Calculated properties

Within RPBE, Zr₉O₁₀ (C2, No. 5) (compare: mixture) is found to have a bandgap computed using the RPBE functional of 0.00 eV.